Calculated properties

- titanium indium nitride Ti$_2$InN$_3$ (P$\bar{3}$m1), neutral point defect In$_{\mathrm{Ti}}$, vs. pure elements, 24 atoms/cell: DFT-PBEsol energy of formation 5.52 eV